{"formula": "amorphous SiO2 with 4.1 OH per nm²", "case": "reaction O-H* + HfCpCl3 → O-HfCl3* + CpH (HfCpCl3 = trichloro(cyclopentadienyl)hafnium) at a full inhibitor layer of bis(dimethylamino)dimethylsilane (bound by SiMe2(NMe2)2 + H* → SiC4H12N* + C2H7N; 2.1 per nm²), less one molecule per cell,, 1.45 nm² cell, gas at 10 Pa", "xc": "transition-state theory on r2SCAN+rVV10", "remark": "not checked against measurements; one patch of a glass that a learned potential made; the reference layer relaxed to a lower form; the slab has a lower form; with estimated vibrations", "log10 of the net rate per site in s⁻¹, ignoring competing reactions (150 °C)": -12.5, "log10 of the net rate per site in s⁻¹, ignoring competing reactions (250 °C)": -10.6, "log10 of the net rate per site in s⁻¹, ignoring competing reactions (350 °C)": -9.3}
{"formula": "nitrogen substituting for oxygen in amorphous InGaZnO₄ generated with a cooling rate of 270 K/ps", "case": "O site coordinated by one Ga (1.88 Å), two In (2.08, 2.36 Å) and one Zn (2.28 Å) in the pristine host, Fermi level at CBM, relative to ½N₂ and ½O₂", "xc": "HSE06", "remark": "a learned potential made the glass; not checked against measurements, and a related check on crystals missed; one site in one model", "formation energy (charge -1) [eV]": 3.55}